Crystal & Case & Method & Remark & Result \\
\hline
initially bare tetragonal SrTiO3(001), TiO2-ended, after adsorbing 9.9 HF per nm² & 1.21 nm² cell & r²SCAN+rVV10 & a rebuilt layer, which a real surface needn't reach & mean Bader charge before modification of surface Ti bonded to 2 F of the added atoms 2.29 e; avg. Bader partial charge, surface Ti carrying 2 added F, after modification 2.38 e; mean Ti–O back-bond length before modification, for back bonds that stay intact, surface Ti bonded to 2 of the added F 1.910 Å; mean Ti–O back-bond length after modification, intact back bonds of surface Ti bonded to 2 added F 1.918 Å \\
gas-phase abstraction WH2Cp2 + CF3 → WHCp2 + CHF3 & - & transition-state theory with Eckart tunneling on PBE0-D3(BJ)//ωB97X-D3(BJ) & not checked against measurements; overstated, as the saddle lies below the reactants; strong spin-orbit coupling is left out & base-10 logarithm of the limiting high-pressure rate constant k$_{∞}$ in cm³ molecule⁻¹ s⁻¹ at 100 °C -12.7; base-10 logarithm of the limiting high-pressure rate constant k$_{∞}$ in cm³ molecule⁻¹ s⁻¹ at 200 °C -13.1; base-10 logarithm of the limiting high-pressure rate constant k$_{∞}$ in cm³ molecule⁻¹ s⁻¹ at 300 °C -13.3; base-10 logarithm of the limiting high-pressure rate constant k$_{∞}$ in cm³ molecule⁻¹ s⁻¹ at 400 °C -13.5 \\